ordered AlSb0.75As0.25 in P-43m, #215, Fe incorporated on the Al sublattice, an ordered alloy | DD-RSH-CAM | d_NN(Fe–As) at q = 0 2.51 angstrom | Fe dopant offset from the lattice site at q = 0 0.07 angstrom | d_NN(Fe–As) at q = -1 2.53 angstrom | Fe dopant offset from the lattice site at q = -1 0.10 angstrom